{"compound": "Sr2OPo", "space_group": "P4/nmm, tetragonal", "system": "v_{O}^{0}, 32-atom cell, from the pure elements", "method": "optB86b-vdW", "remark": "doubtful: it includes the strain energy of another functional's geometry", "E_form [eV]": 6.43}
{"compound": "Al8Zr3Y", "space_group": "R3m, rhombohedral", "system": "B_{i}^{0}, 36-atom cell, from the pure elements", "method": "PBEsol", "E_form [eV]": 1.93}
{"compound": "BiNiGd", "space_group": "F-43m, cubic", "system": "Ni_{Bi}^{0}, 24-atom cell, from the pure elements", "method": "r²SCAN", "remark": "doubtful: it includes the strain energy of another functional's geometry", "E_form [eV]": 3.37}
{"compound": "Pt4La3Ge2", "space_group": "C2/m, monoclinic", "system": "Ge_{i}^{0}, 27-atom cell, from the pure elements", "method": "PBEsol", "E_form [eV]": -0.16}
{"compound": "MgLaCoAl2", "space_group": "P4/mmm", "system": "neutral Al-on-La antisite, 30-atom cell, from the pure elements", "method": "HSE06", "remark": "doubtful: it includes the strain energy of another functional's geometry", "E_form [eV]": 2.95}
{"compound": "B4PAsSb2", "space_group": "I-42m", "system": "neutral As-on-P antisite, 40-atom cell, from the pure elements", "method": "HSE06", "E_form [eV]": 0.51}
{"compound": "Ti2TaC2Si", "space_group": "P-3m1, trigonal", "system": "Si_{C}^{0} (next to 3 Ta and 3 Ti), 48-atom cell, from the pure elements", "method": "PBEsol", "E_form [eV]": 3.91}
{"compound": "In8AgCa2", "space_group": "P4/mmm, tetragonal", "system": "v_{In}^{0} (site 2 of 3), 33-atom cell, from the pure elements", "method": "r²SCAN", "E_form [eV]": 0.87}